Simulation summary

orthorhombic NiTaO$_{9}$P$_{2}$ [Pnma, orthorhombic] was studied in r²SCAN+U, where its hole mass (along b) equals 2.4 m_e.
tetragonal Mg$_{4}$YS$_{5}$ [I4/mmm, tetragonal] was studied in DFT (r2SCAN), where its colour CIELAB (L*) equals 39, its colour CIELAB (a*) equals -3, its colour CIELAB (b*) equals -12 and its colour CIELAB (C*) equals 12.